DFT results

Q: What does ωB97X-D3(BJ) give for the gas-phase insertion reaction of GeH<sub>2</sub> with TiBr<sub>4</sub> giving Ti(GeH<sub>2</sub>Br)Br<sub>3</sub> (remark: the bond is only partly broken in the product)?
A: The interatomic distance of the former Ti–Br bond in the product is 2.66 angstrom, the MBO(Ti···Br) for the cleaved bond in the product is 0.57, the r_Ti–Ge (new bond, product geometry) is 2.48 angstrom, the Mayer bond order of the product's new titanium–germanium bond is 0.90, the r_Ge–Br (new bond, product geometry) is 2.40 angstrom and the Mayer bond order of the product's new germanium–bromine bond is 0.71.